With optB88-vdW, we obtain for the (001) surface of SrGeN2 in P21/c (5.2 Å film) a computed band gap of 1.3 eV.
Calculations on a neutral missing Sn atom (site 2 of 2) in GeSiCSn in Pm (relative to the pure elements, supercell of 32 atoms) with PBEsol yield a defect formation energy of 0.5 eV.
Calculations on a neutral interstitial N atom in YPdAs in P4/nmm (24 atoms per supercell) with r2SCAN yield a largest shift of a host atom of 0.255 Å.
Calculations on Li at the Zn position (site 1 of 3) in Ca2Zn4InGa3 in C222 (site fraction 1/12) with HSE06 yield a density of states within about 0.4 eV of the Fermi level of 0.316 states/eV per atom.
Calculations on Co3GaAl3 in R-3m with EV93 yield a density of states within about 0.4 eV of the Fermi level of 0.494 states/eV per atom, a spin polarisation near the Fermi level of 16.03 % and a largest spin moment on one atom of 0.285 μB.
Calculations on the ScAl2(10-10) surface in P6_3/mmc (thickness t = 9.2 Å) with PBEsol yield a surface energy of 1.5 J/m².
Calculations on FeRhNi2 in P4/mmm with r2SCAN yield a bulk modulus of 218 GPa.
With HSE06, we obtain for a neutral missing Ge atom (site 1 of 3) in Sn7Ge3Si4 in P1 (42 atoms per supercell) (remark: doubtful: a label or description may not fit the structure that was computed) a density of states within about 0.4 eV of the Fermi level of 0.181 states/eV per atom.
Calculations on AlAsO4 in P2_1 with r2SCANh yield a computed widest gap near the Fermi level of 6.007 eV and a computed gap between filled and empty levels of 6.007 eV.
Calculations on GaAl3AsPSb2 in Cm with TM (remark: doubtful) yield a mean electron mass of 0.31 electron masses.
Calculations on Au substituting for Pd (site 3 of 3) in Sr2Pd4Sn3As in P-4m2 (1 in 16) with HSE06 yield a density of states within about 0.4 eV of the Fermi level of 0.385 states/eV per atom.
With r2SCAN, we obtain for a neutral La-on-Ca antisite in Ca2LaSe3 in P-3m1 (24-atom cell) a mean outward shift of the defect site's first shell of neighbours of 0.049 Å and a largest shift of a host atom of 0.088 Å.